{"compound": "Pb2TlNaBr6", "space_group": "R3, No. 146", "method": "r2SCAN + spin-orbit coupling", "valence spin splitting [meV]": 15, "valence spin splitting coefficient α [eV Å]": 0.38, "conduction spin splitting [meV]": 170, "conduction spin splitting coefficient α [eV Å]": 1.1}